Simulation summary

At the HSE06+D3 level, NS in P21/c (at 6 gigapascals) (remark: doubtful: a label or description may not fit the structure that was computed) shows a calculated smallest direct gap of 2.914 eV.
At the DFT-r2SCAN level, Ta5Mo2 intermetallic in R-3m shows a lowest optical phonon at the zone centre (negative if imaginary) of 110.8 cm⁻¹.
According to DFT-PBEsol, Li3O in P-31m (remark: doubtful) has a resistivity from phonons at 300 K (in the basal plane) of 39.18 μΩ cm, a resistivity from phonons at 300 K (along c) of 58.86 μΩ cm, an electron-phonon coupling constant λ of 0.147 and an electrons' mean free path at 300 K of 15.42 nm.
According to r2SCAN+rVV10, Ge3S2Te in P-3m1 (remark: doubtful: the gap is so narrow that the bands may be inverted) has a hole mass (harmonic mean over directions) of 0.029 m_e.
At the HSEsol level, tungsten chromium silicide (W2Cr3Si) in Amm2 shows a volume of 12.6 Å³ per atom.
At the HSE03+SOC level, cadmium zinc sulfide (Cd3Zn2S5) in I-4m2 shows a calculated band gap of 2.21 eV.
At the DFT-PBEsol level, HgCuAgSiTe4 in I-4 shows a volume of 28.9 Å³ per atom.
At the DFT-HSE06 level, AgPt2Cu intermetallic in Pmmm shows an energy of formation of -0.04 eV per atom.
According to RS-DDH, ScAlTa2O8 in Cmmm has a calculated smallest direct gap of 4.267 eV.
At the TASK level, Zn4MgSe3Te2 in R3m shows a mean electron mass of 0.21 electron masses.
At the DFT-r2SCAN level, MnPd2Pb intermetallic in Fm-3m (ε_biax = -1.2% in the (001) plane) shows a density of states within about 0.2 eV of the Fermi level of 0.439 states/eV per atom, a mean Fermi velocity of 7.260 10⁵ m/s, a spin polarisation near the Fermi level of 0.98 %, a largest spin moment on one atom of 4.375 μB, an energy relative to the unstrained cell of 0.059 meV/atom and a mean in-plane stress, positive in tension of -0.206 GPa.
According to DFT-r2SCAN, V2Ni intermetallic in Fmmm has a lattice constant a of 3.238 Å, a lattice constant b of 3.840 Å, a lattice constant c of 11.71 Å, a density of 7.327 g/cm³ and a mean distance to the nearest neighbour of 2.489 Å.